first transition structure for H3O⁺-assisted scission of the Ga-N bond of GaCl2(H2O)-NHGa(OH)2(H2O), a molecular model of GaN, by HF in water, 3 further explicit waters, etchant at 1 mol/L, its parts already together, a path on which the metal first binds the new group; at this point: Ga-F forms / ωB97M-V/SMD//B3LYP-D4 / Ga–N(leaving group) Wiberg bond index 0.55 / IAO charge on the central Ga atom 1.03 e / partial charge on the leaving nitrogen from intrinsic atomic orbital analysis -0.93 e / Wiberg bond order of the Ga–F bond being formed 0.14